Computed values

## orthorhombic Zn4Se2TeS [Amm2]
LDA results
remark: doubtful: it includes the strain energy of another functional's geometry
relative energy E_rel (reference: I-42m ordering): 23.60 meV atom⁻¹